Ag3CuNi2Sn2 (Pm), biaxial ε∥ = -2%, (001) plane by PBEsol -> largest Ni–ligand distance in the first coordination shell 3.074 Å, lattice strain Δd/d0 of the (001) planes 2.805 %
Zr2PtNiSi4 (Pm), -1% biaxial strain in the (001) plane by PBE -> largest Ni–ligand distance in the first coordination shell 2.663 Å, lattice strain Δd/d0 of the (001) planes 1.135 %
Pt2Mo-type MoNi2, biaxial ε∥ = -1%, (001) plane by PBEsol -> largest Ni–ligand distance in the first coordination shell 2.607 Å, lattice strain Δd/d0 of the (001) planes 0.797 %
CoNiF4 (Cmmm), biaxial ε∥ = +1.2%, (001) plane by PBE -> largest Ni–ligand distance in the first coordination shell 2.046 Å, lattice strain Δd/d0 of the (001) planes -1.036 %
orthorhombic nickel monogermanide, biaxial ε∥ = -0.75%, (001) plane by PBE -> largest Ni–ligand distance in the first coordination shell 2.842 Å, lattice strain Δd/d0 of the (001) planes 0.802 %
Fe7Co5Ni2 (P2/m), +1% uniaxial strain along [001] by PBEsol -> largest Ni–ligand distance in the first coordination shell 2.767 Å, mean transverse strain ε_trans -0.431 %
CoNi3Si4 (Pm), biaxial ε∥ = +2%, (100) plane by PBEsol -> largest Ni–ligand distance in the first coordination shell 2.763 Å, lattice strain Δd/d0 of the (100) planes -1.929 %
Ag3Cu2NiSn2 (Pm), biaxial ε∥ = +1.5%, (001) plane by PBEsol -> largest Ni–ligand distance in the first coordination shell 3.112 Å, lattice strain Δd/d0 of the (001) planes -1.605 %
Ni5Au2 (C2/m), -3% biaxial strain in the (001) plane by PBE -> largest Ni–ligand distance in the first coordination shell 2.800 Å, lattice strain Δd/d0 of the (001) planes 4.205 %
PdNiGeSi (Pmn21), biaxial ε∥ = -3%, (001) plane by PBEsol -> largest Ni–ligand distance in the first coordination shell 2.850 Å, lattice strain Δd/d0 of the (001) planes 3.547 %
FeB-type YNi (Pnma) by PBEsol -> largest Ni–ligand distance in the first coordination shell 2.480 Å
Fe3CoPdNi (Cm), uniaxially strained by +1.2% along [001] by PBEsol -> largest Ni–ligand distance in the first coordination shell 2.665 Å, mean transverse strain ε_trans -0.412 %
Co2PtNi (Cmmm), uniaxially strained by -2.25% along [001] by PBEsol -> largest Ni–ligand distance in the first coordination shell 2.554 Å, mean transverse strain ε_trans 0.569 %
Zr2TiNiSi4 (Pm), biaxial ε∥ = -3%, (100) plane by PBE -> largest Ni–ligand distance in the first coordination shell 2.429 Å, lattice strain Δd/d0 of the (100) planes 3.159 %
FePtAuNi (Pmmm), at 8 GPa by PBE -> largest Ni–ligand distance in the first coordination shell 2.736 Å, change in cell volume -3.858 %
TiNiGe (Pnma), at 9 GPa by PBEsol -> largest Ni–ligand distance in the first coordination shell 2.906 Å, change in cell volume -4.502 %